[PBEsol on HSE06 geometries] 4H-SiC, carbon self-interstitial adjacent to vanadium substituting for silicon, 4H polytype, charge 0, spin 1/2, on the quasi-cubic site of Si, about Cs symmetry, nucleus: Si with 4 C at 1.86 to 1.90 Å, 3.11 Å from the atom with the most spin, mean of 2 alike: Voronoi spin population of the atom = 0.008 electrons
[PBEsol on HSE06 geometries] HfO2 (space group Pca21), Y on Hf's site next to interstitial H, charge +1, spin 1/2, about C1 symmetry, nucleus: Hf with 7 O at 2.05 to 2.22 Å, 2.15 Å from the atom with the most spin (remark: the electron may be partly the host's own): Voronoi spin population of the atom = -0.011 electrons
[r2SCAN on HSE06 geometries] HfZrO4 (space group Pc, monoclinic), F(O)-Al(Hf) pair, polar orthorhombic phase, Hf and Zr in alternate (001) planes, charge +1, spin 1/2, on the O site with 2 Hf and 1 Zr at a mean 2.11 Å, about C1 symmetry, nucleus: O with 1 Al at 1.88 Å and 2 Zr at 2.05 to 2.22 Å, 2.65 Å from the atom with the most spin (remark: a lower, rearranged state exists): Voronoi spin population of the atom = 0.048 electrons
[PBEsol on HSE06 geometries] cubic Y2O3 (space group Ia-3), Zn on Y's site, charge +2, spin 3/2, on the Y site with 6 O at a mean 2.28 Å, about C3 symmetry, nucleus: Y with 6 O at 2.21 to 2.36 Å, 2.31 Å from the atom with the most spin, mean of 3 alike (remark: a lower, rearranged state exists; the ground state is unsure): Voronoi spin population of the atom = -0.008 electrons
[DD-PBE0 on HSE06 geometries] tetragonal rutile SnO2, In(Sn)-In(Sn) pair, charge +1, spin 3/2, about C1 symmetry, nucleus: Sn with 6 O at 2.00 to 2.13 Å, 2.13 Å from the atom with the most spin (remark: a lower, rearranged state exists; a state with opposed spins is lower; the ground state is unsure): Voronoi spin population of the atom = -0.007 electrons
[r2SCAN on HSE06 geometries] C (space group Fd-3m), Tc on C's site, charge 0, spin 1/2, about D2d symmetry, nucleus: C with 4 C at 1.53 to 1.55 Å, 4.38 Å from the atom with the most spin, mean of 4 alike: Voronoi spin population of the atom = 0.000 electrons
[r2SCAN on HSE06 geometries] GaP, V(P)-Mg(Ga) pair, charge +1, spin 1/2, about C3v symmetry, nucleus: P with 4 Ga at 2.36 Å, 5.77 Å from the atom with the most spin, mean of 6 alike (remark: this charge is never the stable one): Voronoi spin population of the atom = 0.005 electrons
[r2SCAN on HSE06 geometries] wurtzite GaN (space group P63mc), Hg on Ga's site, charge 0, spin 1/2, about Cs symmetry, nucleus: Hg with 4 N at 2.17 to 2.32 Å, part of the defect, 2.32 Å from the atom with the most spin: Voronoi spin population of the atom = 0.072 electrons